DFT results

According to EAM (force field), ZrPd₂Cu (space group Pmmn, No. 59) has a volume of 16 A^3/atom.
According to LDA, Ti2In5 (space group P4/mbm) (remark: doubtful: it includes the strain energy of another functional's geometry) has a formation energy per atom of -0.2 eV/atom.
According to r²SCAN, the (010) surface of Au2Al (space group Cmc21) (13.3 Å film) has a WF of 4.7 eV.
At the r²SCAN+D3(BJ) level, a two-dimensional (2D) nanosheet of SnTeS₄ (space group C2/m, No. 12) (1 ML) shows a valence band maximum below the vacuum level of 6.1 eV.
At the PBEsol level, Ga substituting for Al (13-fold site) in TiFe2Al5 (space group I4/mmm) (1 in 20) (remark: doubtful: it relaxed to a cell whose proportions differ from the given one's by over 8%) shows a ΔE_sub of 0.2 eV.
According to rMS-RPBEl, a phosphorus dopant on an oxygen site (PO) in RaB₂SnO₆ (space group R3̄, No. 148) (1/18 substitution) (remark: doubtful: it includes the strain energy of another functional's geometry) has a ΔE_sub of 5.7 eV.
According to MS0, the (100) surface of SrHfPt (space group P4/nmm) (9.3 Å film) (remark: doubtful: it includes the strain energy of another functional's geometry) has a surface energy σ of 1.2 J/m^2.
At the r²SCAN level, BaMg₂AgZn(100) surface (space group I4mm, No. 107) (slab thickness = 6.8 Å) (remark: doubtful) shows a density of states within about 0.2 eV of the Fermi energy of 0.738 states/eV per atom.
At the LDA level, BaRu₂O₈(110) surface (space group C2/m, No. 12) (slab thickness = 9.4 Å) shows a calculated band gap of 0.0 eV.
According to PBEsol, TaNbMnB₄ (space group Imm2, No. 44) has a density of states within about 0.2 eV of the Fermi energy of 0.291 states/eV per atom, a spin polarization around the Fermi energy of -10.85 %, a shear modulus (VRH average) of 202.3 GPa, an E_Hill of 491.3 GPa, a maximum site-projected spin moment of 2.007 μ_B and a Poisson's ratio νH in the Hill approximation of 0.214.
According to HSE12, Cs₂PbSn₂Te₄ (space group C2/m, No. 12) has a calculated largest spacing between adjacent energy levels near the Fermi level of 1.232 eV and a calculated electronic gap between occupied and empty levels of 1.232 eV.
At the PET-OMAD-S (machine-learned potential) level, Mg₂Rh₃Si (space group Cmmm, No. 65) (remark: without LO-TO splitting) shows an ω_max(Γ) of 373 cm^-1.
According to evGW0@r²SCAN, ordered Mo₀.₇₅W₀.₂₅SeS (space group Cm, No. 8) has a calculated band gap of 1.3 eV.
At the r²SCAN level, iron on a lattice site (FeNi) in hexagonal close-packed nickel (1/36 substitution) shows an a of 2.447 Å, a lattice constant c of 4.067 Å, an average of the 12 shortest interatomic distances from the doping site of 2.461 Å and a ΔV_atom/V_atom of 0.220 %.
At the TM level, Fe₂Co₂Al(101̄1) surface (space group R3̄m, No. 166) (slab thickness = 9.9 Å) shows a magnetic moment of 1.7 μB per atom.
According to r²SCAN, a neutral phosphorus vacancy (VP) in NaGeP (space group R3m, No. 160) (48-site supercell, all Δμ = 0 relative to the elemental phases) has a defect formation energy of 2.6 eV.
At the HSE06 level, Mn₂Fe₄CoNi₄Pd (space group Pmm2, No. 25) shows a magnetic moment of 2.0 μB per atom.
According to HSE06, Fe₂Rh₈Zn₂Sn₃Pb (space group I4/mmm, No. 139) has a calculated band gap of 0.0 eV.
According to HISS, CaPdSeO₆(112̄0) surface (space group P312, No. 149) (slab thickness = 5.0 Å) (remark: doubtful: it includes the strain energy of another functional's geometry) has a surface energy σ of 1.3 J/m^2.
According to HSE03, the (010) surface of NaGaO2 (space group Pna21) (3.6 Å film) (remark: doubtful: it includes the strain energy of another functional's geometry) has a surface energy σ of 1.1 J/m^2.
According to r²SCAN, Ti₂B (space group C2/m, No. 12) has a density of states within about 0.4 eV of the Fermi energy of 0.697 states/eV per atom, a shear modulus (VRH average) of 104.0 GPa, an E_Hill of 256.2 GPa, a Poisson's ratio νH in the Hill approximation of 0.232, a polycrystalline longitudinal sound velocity of 8.101 km/s and a polycrystalline transverse sound velocity of 4.786 km/s.
At the RS-DDH level, neutral antisite silver on the tungsten sublattice (AgW) (4-fold site) in YAgW₂O₈ (space group C2/m, No. 12) (cell size N_atoms = 24) (remark: doubtful: the run may have ended in a false, metastable or unconverged electronic or spin state) shows a calculated largest spacing between adjacent energy levels near the Fermi level of 2.169 eV and a calculated electronic gap between occupied and empty levels of 0.000 eV.
At the r²SCAN level, BeHgZn₂S₄ (space group R3m, No. 160) shows a formation energy per atom of -0.8 eV/atom.
According to PBEsol, HfTi₅In₆ (space group Immm, No. 71) has a density of states within about 0.4 eV of the Fermi energy of 0.836 states/eV per atom, a shear modulus (VRH average) of 61.19 GPa, an E_Hill of 154.7 GPa, a Poisson's ratio νH in the Hill approximation of 0.264, a polycrystalline longitudinal sound velocity of 4.842 km/s and a polycrystalline transverse sound velocity of 2.743 km/s.